With band alignment (HSE06, as a correction to r²SCAN), we obtain for BaSnO3 (10-1) in No. 15 (remark: about 0.6 eV more on a face of like energy) a limiting barrier from GaN by HSE06 at the most stable face of -0.46 eV.